Calculations on an O atom (of a hydroxyl; neighbours In at 2.20 Å (which has 4 O), In at 2.25 Å (5 O), In at 2.34 Å (6 O); H at 0.972 Å; 0.97 Å from the defect) at interstitial H (charge +1; as a hydroxyl; nearest metals In at 2.5 Å, In at 2.6 Å, In at 2.7 Å, Zn at 2.9 Å and Ga at 3.2 Å) in low-density amorphous InGaZnO4 (4.75 g/cm³) with r²SCAN (remark: not checked against measurements; a learned potential made the glass; without the cell's charged background, about 0.2 eV higher per unit of positive charge; with the core hole its sign may differ) yield an initial-state O 1s core-level binding energy shift relative to the O average in the defect-free film of 1.51 eV and an initial-state ΔBE(O 1s) vs. the same atom without the defect of 1.81 eV.